Calculated properties

* B3NP2 (Imm2), +3.6% uniaxial deformation along [001], cell otherwise fixed: DFT-PBEsol calculated Eg 0.63 eV
* Zr3N2 (R-3m), -1.2% uniaxial strain along [1-100]: PET-MAD-S 1.6 (machine-learned potential) (remark: without LO-TO splitting) maximum zone-center phonon frequency (no LO-TO splitting) 468 cm-1